Compound	Symmetry	Case	Theory	Remark	Result
InGa3PAs3	R3m	(11-20) surface, 6.1 Å film	r²SCAN	-	ionization potential 5.31 eV
LaY5Al4	P4/mmm	neutral La vacancy, 40-atom cell	r2SCAN+SOC	-	density of states within about 0.4 eV of the Fermi level 0.663 states/eV per atom
RuRhCoAl	P3m1	-	PBEsol	-	lattice constant a 2.719 Å; lattice constant c 8.073 Å
(110)-oriented Pt2Ni3 surface	#139	5.7 Å slab	HSE06	doubtful: the cells may be in different spin or electronic states, so their differences needn't come from the stated change	net moment 0.78 μB per atom
CaTl2PbBr6	#146	-	SevenNet-0 (machine-learned potential)	-	shear modulus (Hill average) 5.37 GPa; Young's modulus (Hill average) 14.70 GPa; elastic constant C11 29.41 GPa; elastic constant C12 20.67 GPa; elastic constant C13 14.95 GPa; elastic constant C33 18.95 GPa
(010)-oriented Sr5Si4 surface	#12	7.2 Å slab	PBEsol	-	computed band gap 0.00 eV
Ru5Rh	Cm	(010) surface, 6.7 Å film	HSE06	-	density of states within about 0.2 eV of the Fermi level 0.853 states/eV per atom
PdBiS	P213	Br substituting for S, 1 in 8	PBEsol	-	substitution energy 0.24 eV
CoAsS	#31	oxygen on the sulfur site, substitution level 1/8	r2SCAN+rVV10	-	density of states within about 0.4 eV of the Fermi level 0.076 states/eV per atom
RuWO5	#51	neutral oxygen-site vacancy (next to 2 O, 1 Ru and 2 W), supercell of 28 atoms	PBEsol+DMFT	-	largest lasting moment of a d shell in the paramagnet 1.127 μB; largest instantaneous moment of a d shell 1.897 μB
Pt2Pd4GeSi2	#1	-	r2SCAN-L	-	density of states within about 0.4 eV of the Fermi level 0.225 states/eV per atom
(100)-oriented LaYBC2 surface	#107	9.4 Å slab	HSE06	-	density of states within about 0.2 eV of the Fermi level 0.340 states/eV per atom
zinc-blende InAs	-	molybdenum on the indium site, substitution level 1/16	PET-OMat-S (machine-learned potential)	-	substitution energy 2.30 eV
SrPO3F	#14	-	HSEsol	-	computed smallest direct gap 7.338 eV
(100)-oriented Pd4AuIn surface	#12	12.6 Å slab	HSE06	doubtful: it includes the strain energy of another functional's geometry	surface energy 1.36 J/m²
Pb2SnHgTe4	#10	-	v2-sregTM	-	density of states within about 0.4 eV of the Fermi level 0.281 states/eV per atom
Fe2Pt5Ni3	#123	iridium on the platinum site (site 2 of 3), 10% Ir-doped	PBEsol+DMFT	-	largest lasting moment of a d shell in the paramagnet 2.699 μB; largest instantaneous moment of a d shell 2.906 μB
MgHf2Pd9	#123	neutral palladium on the hafnium site, vs. pure elements, 24 atoms/cell	r2SCAN+SOC	-	defect formation energy 3.84 eV
Ni2GeO4	#227	silicon on the nickel site, substitution level 1/8	HSE06	-	lattice constant a 8.200 Å; mean distance from the doped site to its 6 nearest neighbours 1.808 Å; change in volume per atom -1.184 %
Y3Ag2Al7	#12	gallium on the aluminum site (6-fold site), substitution level 1/21	PBEsol	-	density of states within about 0.4 eV of the Fermi level 0.370 states/eV per atom
(11-20)-oriented InGa4PAs4 surface	#160	8.1 Å slab	HSE06	-	electron affinity 3.74 eV
Y5Ni2As	#69	neutral arsenic interstitial, supercell of 32 atoms	r2SCAN+rVV10	-	density of states within about 0.4 eV of the Fermi level 0.794 states/eV per atom
Ba6PtS5	#12	neutral barium-site vacancy (site 2 of 2), vs. pure elements, 36 atoms/cell	HSE06	doubtful: it includes the strain energy of another functional's geometry	defect formation energy 7.74 eV
(11-20)-oriented RuRh2Co surface	#166	5.3 Å slab	r²SCAN	-	net moment 0.91 μB per atom